Calculated properties

With DFT (LDA), we obtain for sodium tantalum oxide (NaTaO₃) [Cmmm, #65] a hole conductivity effective mass (directional harmonic mean) of 2.067 m₀.
Calculations on AgCuHgSiS₄ [I4̄, #82] with DFT (r2SCAN) yield a hole conductivity effective mass (directional harmonic mean) of 0.438 m₀.
Calculations on MoSeTe [Cm] (-1% biaxial strain in the (100) plane) with DFT (LDA) yield a hole conductivity effective mass (directional harmonic mean) of 1.250 m₀, a ΔE vs. the undeformed cell of 2.723 meV atom⁻¹ and an average in-plane stress (tensile positive) of -1.984 GPa.
With DFT (r2SCAN), we obtain for Li₂YbGdF₈ [I4̄, #82] (remark: doubtful) a hole conductivity effective mass (directional harmonic mean) of 6.916 m₀.
Calculations on C₄H₁₀NO₅Re [Pca2₁, #29] (pressurized to 0.5 GPa) with r2SCAN+D3(BJ) (remark: doubtful) yield a hole conductivity effective mass (directional harmonic mean) of 7.903 m₀.
With TASK, we obtain for Mg8SeTe7 [Fmm2] (-0.75% biaxial strain in the (100) plane) a hole conductivity effective mass (directional harmonic mean) of 0.596 m₀.
With vdW-DF-cx, we obtain for Sr₂Bi₂O₇ [C2/m, #12] (constrained to the Ba₂Bi₂O₇ lattice) a hole conductivity effective mass (directional harmonic mean) of 2.431 m₀.
As measured, Bi2Se3 (R-3m) has a hole mass of 0.25 m_e (1e+19 carriers per cm³, density-of-states, p-type, approximate). Calculations on Bi2Se3 [P31c] (+1% biaxial strain in the (10-10) plane) with DFT-PBEsol (remark: doubtful: the gap is so narrow that the bands may be inverted) yield a hole conductivity effective mass (directional harmonic mean) of 0.391 m₀.
Calculations on C2H6N10O2 [P-1] (at 4.5 GPa) with r2SCAN+D3(BJ) (remark: doubtful: two programs disagree under rVV10) yield a hole conductivity effective mass (directional harmonic mean) of 2.382 m₀.
Calculations on Na₃NO₃Se [R3c, #161] (constrained to the Ag₃NO₃Se lattice) with HLE17 (remark: doubtful) yield a hole conductivity effective mass (directional harmonic mean) of 8.747 m₀.
Calculations on TiSi₂O₆ [C2, #5] with rSCAN yield a hole conductivity effective mass (directional harmonic mean) of 2.789 m₀.
With mBJ, we obtain for ordered InTe₀.₅Se₀.₅ [Fmmm, #69] a hole conductivity effective mass (directional harmonic mean) of 0.362 m₀.
Calculations on ZnIn₄P₄Se [R3m, #160] (constrained to the ZnIn₄P₄S lattice) with DFT (r2SCAN) yield a hole conductivity effective mass (directional harmonic mean) of 0.227 m₀.
Calculations on Ba₂AgSbO₆ [I4/m, #87] with AM05 (remark: doubtful) yield a hole conductivity effective mass (directional harmonic mean) of 3.204 m₀.
Calculations on Ba₂OTe [P4/nmm, #129] (biaxially strained by -3% in the (001) plane, cell otherwise fixed) with DFT-PBEsol yield a hole conductivity effective mass (directional harmonic mean) of 0.420 m₀, a median energy of optical excitations of 5.317 eV, a ΔE vs. the undeformed cell of 21.26 meV atom⁻¹ and an average in-plane stress (tensile positive) of -3.804 GPa.
With mBJ, we obtain for CaZnO₂ [Pmmn, #59] (+2.4% (001) biaxial strain) (remark: doubtful) a hole conductivity effective mass (directional harmonic mean) of 1.032 m₀.